With r2SCAN, we obtain for AlPdLi2 [No. 216] (r2SCAN-optimized geometry) a ρ₀λ product (constant mean free path approximation) of 8.25 ×10⁻¹⁶ Ω m².
With LAK, we obtain for epsilon-TaN [No. 189] (r2SCAN-optimized geometry) a ρλ along the a axis at constant λ of 36.6 ×10⁻¹⁶ Ω m², a product of bulk resistivity and electron mean free path for current along c, with constant mean free path of 42.9 ×10⁻¹⁶ Ω m² and a resistivity-mean free path product ρλ in the constant-λ approximation (from the orientationally averaged conductivity) of 38.4 ×10⁻¹⁶ Ω m².
Calculations on SnNi4Sc [No. 216] (r2SCAN-optimized geometry) with LAK yield a ρ₀λ product (constant mean free path approximation) of 14.5 ×10⁻¹⁶ Ω m².
With r2SCAN, we obtain for AlB2-type NbB2 [No. 191] (r2SCAN-optimized geometry) a ρλ along the a axis at constant λ of 6.10 ×10⁻¹⁶ Ω m², a product of bulk resistivity and electron mean free path for current along c, with constant mean free path of 5.87 ×10⁻¹⁶ Ω m² and a resistivity-mean free path product ρλ in the constant-λ approximation (from the orientationally averaged conductivity) of 6.03 ×10⁻¹⁶ Ω m².
With HSE06, we obtain for YMgPd [P-62m] (r2SCAN structure) a ρλ along the a axis at constant λ of 25.5 ×10⁻¹⁶ Ω m², a product of bulk resistivity and electron mean free path for current along c, with constant mean free path of 10.1 ×10⁻¹⁶ Ω m² and a resistivity-mean free path product ρλ in the constant-λ approximation (from the orientationally averaged conductivity) of 17.0 ×10⁻¹⁶ Ω m².
With LAK, we obtain for HgPd5As [No. 123] (r2SCAN-optimized geometry) a ρλ along the a axis at constant λ of 14.4 ×10⁻¹⁶ Ω m², a product of bulk resistivity and electron mean free path for current along c, with constant mean free path of 13.1 ×10⁻¹⁶ Ω m² and a resistivity-mean free path product ρλ in the constant-λ approximation (from the orientationally averaged conductivity) of 13.9 ×10⁻¹⁶ Ω m².
Calculations on PbRh [No. 191] (r2SCAN-optimized geometry) with r2SCAN yield a ρλ along the a axis at constant λ of 49.5 ×10⁻¹⁶ Ω m², a product of bulk resistivity and electron mean free path for current along c, with constant mean free path of 6.57 ×10⁻¹⁶ Ω m² and a resistivity-mean free path product ρλ in the constant-λ approximation (from the orientationally averaged conductivity) of 15.6 ×10⁻¹⁶ Ω m².
Calculations on Ni7Ca3B2 [No. 166] (r2SCAN-optimized geometry) with LAK yield a ρλ along the a axis at constant λ of 54.6 ×10⁻¹⁶ Ω m², a product of bulk resistivity and electron mean free path for current along c, with constant mean free path of 26.2 ×10⁻¹⁶ Ω m² and a resistivity-mean free path product ρλ in the constant-λ approximation (from the orientationally averaged conductivity) of 40.1 ×10⁻¹⁶ Ω m².
With r2SCAN, we obtain for Ir4MgBa2Ge4 [No. 63] (r²SCAN meta-GGA geometry, axes labelled c, a, b from longest to shortest) a ρλ along the a axis at constant λ of 25.4 ×10⁻¹⁶ Ω m², a (ρ₀λ)_b, constant mean free path of 172 ×10⁻¹⁶ Ω m², a product of bulk resistivity and electron mean free path for current along c, with constant mean free path of 23.4 ×10⁻¹⁶ Ω m² and a resistivity-mean free path product ρλ in the constant-λ approximation (from the orientationally averaged conductivity) of 34.1 ×10⁻¹⁶ Ω m².
Calculations on BaSb2 [No. 11] (r²SCAN meta-GGA geometry, axes labelled c, a, b from longest to shortest) with PBEsol (remark: without dispersion, so weakly bound layers or chains may lie too far apart) yield a resistivity-mean free path product ρλ in the constant-λ approximation (from the orientationally averaged conductivity) of 135 ×10⁻¹⁶ Ω m².
Calculations on YPtSi [Pnma] (r2SCAN structure, axes b < a < c) with r²SCAN+SOC yield a ρλ along the a axis at constant λ of 28.4 ×10⁻¹⁶ Ω m², a (ρ₀λ)_b, constant mean free path of 10.7 ×10⁻¹⁶ Ω m², a product of bulk resistivity and electron mean free path for current along c, with constant mean free path of 25.6 ×10⁻¹⁶ Ω m² and a resistivity-mean free path product ρλ in the constant-λ approximation (from the orientationally averaged conductivity) of 17.8 ×10⁻¹⁶ Ω m².
With HSE06, we obtain for NiZrSi [No. 62] (r²SCAN meta-GGA geometry, axes labelled c, a, b from longest to shortest) a ρλ along the a axis at constant λ of 181 ×10⁻¹⁶ Ω m², a (ρ₀λ)_b, constant mean free path of 91.7 ×10⁻¹⁶ Ω m², a product of bulk resistivity and electron mean free path for current along c, with constant mean free path of 142 ×10⁻¹⁶ Ω m² and a resistivity-mean free path product ρλ in the constant-λ approximation (from the orientationally averaged conductivity) of 128 ×10⁻¹⁶ Ω m².
Calculations on Cu3Au-type Ir3Zr with PBEsol (remark: not checked against measurements) yield a ρ₀λ product (constant mean free path approximation) of 7.83 ×10⁻¹⁶ Ω m².
Calculations on B19 CdMg (r²SCAN meta-GGA geometry, axes labelled c, a, b from longest to shortest) with PBEsol yield a ρλ along the a axis at constant λ of 11.8 ×10⁻¹⁶ Ω m², a (ρ₀λ)_b, constant mean free path of 10.5 ×10⁻¹⁶ Ω m², a product of bulk resistivity and electron mean free path for current along c, with constant mean free path of 14.0 ×10⁻¹⁶ Ω m² and a resistivity-mean free path product ρλ in the constant-λ approximation (from the orientationally averaged conductivity) of 11.9 ×10⁻¹⁶ Ω m².
With r²SCAN+SOC, we obtain for Mo3Al8 [No. 12] (remark: not checked against measurements; it has a gap in HSE06, so may be no metal) a (ρλ)_xx along a, constant mean free path of 378 ×10⁻¹⁶ Ω m², a (ρλ)_yy along b, constant mean free path of 657 ×10⁻¹⁶ Ω m², a ρ·λ along zz, constant mean free path of 420 ×10⁻¹⁶ Ω m², a resistivity–mean free path product ρλ, xz component, constant-λ approximation of -33.9 ×10⁻¹⁶ Ω m² and a direction-averaged ρ₀λ product (constant mean free path approximation) of 456 ×10⁻¹⁶ Ω m².
With r²SCAN+SOC, we obtain for B2 PdLu (r2SCAN-optimized geometry) a ρ₀λ product (constant mean free path approximation) of 8.51 ×10⁻¹⁶ Ω m².
With HSE06, we obtain for Y2Rh3Sn5 [Cmc21] (r2SCAN structure, axes a < c < b) a ρλ along the a axis at constant λ of 10.6 ×10⁻¹⁶ Ω m², a (ρ₀λ)_b, constant mean free path of 101 ×10⁻¹⁶ Ω m², a product of bulk resistivity and electron mean free path for current along c, with constant mean free path of 36.7 ×10⁻¹⁶ Ω m² and a resistivity-mean free path product ρλ in the constant-λ approximation (from the orientationally averaged conductivity) of 22.8 ×10⁻¹⁶ Ω m².
With r²SCAN+SOC, we obtain for GaCu2Ba [No. 166] (r2SCAN-optimized geometry) a ρλ along the a axis at constant λ of 10.6 ×10⁻¹⁶ Ω m², a product of bulk resistivity and electron mean free path for current along c, with constant mean free path of 51.0 ×10⁻¹⁶ Ω m² and a resistivity-mean free path product ρλ in the constant-λ approximation (from the orientationally averaged conductivity) of 14.4 ×10⁻¹⁶ Ω m².
Calculations on CsTe2O6 [No. 227] (r2SCAN-optimized geometry) with r²SCAN+SOC (remark: its Fermi surface is small, so slight doping could change this greatly) yield a ρ₀λ product (constant mean free path approximation) of 158 ×10⁻¹⁶ Ω m².
Calculations on LaGeI [No. 164] (r2SCAN-optimized geometry) with r²SCAN+SOC (remark: without dispersion, so weakly bound layers or chains may lie too far apart) yield a ρλ along the a axis at constant λ of 25.8 ×10⁻¹⁶ Ω m², a product of bulk resistivity and electron mean free path for current along c, with constant mean free path of 2240 ×10⁻¹⁶ Ω m² and a resistivity-mean free path product ρλ in the constant-λ approximation (from the orientationally averaged conductivity) of 38.4 ×10⁻¹⁶ Ω m².
With r²SCAN+SOC, we obtain for Bi2Zr [No. 58] (crystal structure from r2SCAN, cell edges c, a, b in order of increasing length) (remark: without dispersion, so weakly bound layers or chains may lie too far apart) a ρλ along the a axis at constant λ of 177 ×10⁻¹⁶ Ω m², a (ρ₀λ)_b, constant mean free path of 74.5 ×10⁻¹⁶ Ω m², a product of bulk resistivity and electron mean free path for current along c, with constant mean free path of 79.7 ×10⁻¹⁶ Ω m² and a resistivity-mean free path product ρλ in the constant-λ approximation (from the orientationally averaged conductivity) of 94.9 ×10⁻¹⁶ Ω m².
With PBEsol, we obtain for Ti2CS [No. 194] (r2SCAN-optimized geometry) a ρλ along the a axis at constant λ of 26.9 ×10⁻¹⁶ Ω m², a product of bulk resistivity and electron mean free path for current along c, with constant mean free path of 34.9 ×10⁻¹⁶ Ω m² and a resistivity-mean free path product ρλ in the constant-λ approximation (from the orientationally averaged conductivity) of 29.1 ×10⁻¹⁶ Ω m².
Calculations on TiZrAs [No. 139] (r2SCAN-optimized geometry) with PBEsol yield a ρλ along the a axis at constant λ of 12.8 ×10⁻¹⁶ Ω m², a product of bulk resistivity and electron mean free path for current along c, with constant mean free path of 53.0 ×10⁻¹⁶ Ω m² and a resistivity-mean free path product ρλ in the constant-λ approximation (from the orientationally averaged conductivity) of 17.2 ×10⁻¹⁶ Ω m².
Calculations on PtLuP [No. 187] (r2SCAN-optimized geometry) with r²SCAN+SOC (remark: the lattice has imaginary phonons at 295 K in one or more functionals) yield a ρλ along the a axis at constant λ of 16.9 ×10⁻¹⁶ Ω m², a product of bulk resistivity and electron mean free path for current along c, with constant mean free path of 14.6 ×10⁻¹⁶ Ω m² and a resistivity-mean free path product ρλ in the constant-λ approximation (from the orientationally averaged conductivity) of 16.1 ×10⁻¹⁶ Ω m².